Calculated properties

clean Rh(111), C atom (in C2H5; bonded to 3 H and C; one of 2 alike) of reacted GaEt3 (split into C2H5Ga (on Rh) and 2 × C2H5 (on Rh)), at a coverage of 1.01/nm²; r2SCAN ΔSCF on r2SCAN+rVV10 geometries (remark: not checked against measurements; other products may be lower); shift in carbon 1s binding energy from that of C bonded to 3 H and C in triethylgallium (TEG) vapor, once the pre-adsorption surface work function is added: -0.92 eV; initial-state part of the C 1s shift (relative to C bonded to 3 H and C in gaseous GaEt3, after adding the adsorbate-free surface's work function): 1.58 eV; final-state (screening) part of the C 1s shift (relative to C bonded to 3 H and C in gaseous GaEt3, after adding the adsorbate-free surface's work function): -2.50 eV
4H-silicon carbide, complex of substitutional As on the Si site and substitutional O on the C site, 4H polytype, charge +1, on the C site with 4 Si at 1.88 to 1.90 Å and the Si site with 4 C at 1.88 to 1.89 Å, atom: C with 3 Si at 1.85 to 1.90 Å and 1 As at 1.97 Å, 2.0 Å from the defect; HSE06 ΔSCF on r2SCAN geometries (remark: such values missed their lab check); C 1s XPS chemical shift vs. the equivalent site in the defect-free crystal: 0.60 eV; ΔEB(C 1s) relative to the perfect-crystal C site average: 0.57 eV
Ru(0001), with a quarter layer of O in hcp hollows (2×2), C atom (bonded to 3 H and C) of intact adsorbed EtCOOH, coverage 0.99 per nm²; RPBE ΔSCF on r2SCAN+rVV10 geometries (remark: not checked against measurements; the hole is probably overscreened in this small cell); C 1s BE shift referenced to C with 3 H and one C as bonded neighbours in propanoic acid vapour, after addition of the adsorbate-free substrate's work function: -0.66 eV
hydroxylated monoclinic HfO2(-111), with 2.3 terminal OH and 2.3 bridging OH per nm², C atom (bonded to 3 H and C; one of 4 alike) of intact adsorbed Si(OEt)4, coverage 0.76 per nm²; r2SCAN ΔSCF on r2SCAN+rVV10 geometries (remark: not checked against measurements); core-level C 1s binding-energy shift (relative to C bonded to 3 H and C in gaseous Si(OEt)4): -0.70 eV; initial-state part of the C 1s shift (relative to C bonded to 3 H and C in gaseous Si(OEt)4): 0.41 eV; final-state (screening) part of the C 1s shift (relative to C bonded to 3 H and C in gaseous Si(OEt)4): -1.11 eV
amorphous SiO2 surface at a coverage of 4.1 OH per nm², C atom (in a molecule with no bond to the surface; bonded to 3 C and Ru; one of 3 alike) of intact adsorbed (2,4-dimethylpentadienyl)(ethylcyclopentadienyl)ruthenium, at a coverage of 0.69/nm²; r2SCAN ΔSCF on r2SCAN+rVV10 geometries (remark: not checked against measurements; one small patch, and a learned potential made the glass; the surface is metastable, as it has a lower form); core-level C 1s binding-energy shift (relative to C bonded to 3 C and Ru in gaseous Ru(EtCp)(dmpd), 1.43, 1.43, 1.50 and 2.15 Å from its heavy neighbours): 0.19 eV; initial-state part of the C 1s shift (relative to C bonded to 3 C and Ru in gaseous Ru(EtCp)(dmpd), 1.43, 1.43, 1.50 and 2.15 Å from its heavy neighbours): 0.77 eV; final-state (screening) part of the C 1s shift (relative to C bonded to 3 C and Ru in gaseous Ru(EtCp)(dmpd), 1.43, 1.43, 1.50 and 2.15 Å from its heavy neighbours): -0.58 eV
clean α-Al2O3(0001) surface, C atom (bonded to 3 H and C; one of 2 alike) of intact adsorbed ZnEt2, at a coverage of 0.73/nm²; PBEsol ΔSCF on r2SCAN+rVV10 geometries (remark: not checked against measurements; at best metastable, as a reacted form is lower); core-level C 1s binding-energy shift (relative to C bonded to 3 H and C in gaseous ZnEt2): -0.25 eV
clean Ir(111), C atom (in CH3; bonded to 3 H, and to Ir of the surface) of the adsorbed product of the step GaMe3 → GaMe2* + Me*, at a coverage of 0.98/nm²; r2SCAN ΔSCF on r2SCAN+rVV10 geometries (remark: not checked against measurements; the product may have lower forms); C 1s core-level shift relative to C bonded to 3 H and Ga in gas-phase GaMe3, with the work function of the adsorbate-free surface added: -1.32 eV; initial-state part of the C 1s shift (relative to C bonded to 3 H and Ga in gaseous GaMe3, after adding the adsorbate-free surface's work function): 1.53 eV; final-state (screening) part of the C 1s shift (relative to C bonded to 3 H and Ga in gaseous GaMe3, after adding the adsorbate-free surface's work function): -2.85 eV
TiN(111), with a full layer of O in the places of the next N, and H on one O in three, C atom (in C7H18NSi, which has no bond to the surface; bonded to 2 H, N and C; one of 2 alike) of reacted trimethyl(pyrrolidino)silane (turned into C7H18NSi (with H from the slab, with no bond to the surface)), coverage 1.08 per nm²; PBEsol ΔSCF on r2SCAN+rVV10 geometries (remark: not checked against measurements; an idealized termination; other products may be lower; the hole is probably overscreened in this small cell; a charge-transfer final state, so the main line may lie higher); core-level C 1s binding-energy shift (relative to C bonded to 2 H, N and C in gaseous SiMe3(NC4H8), after adding the adsorbate-free surface's work function): -0.04 eV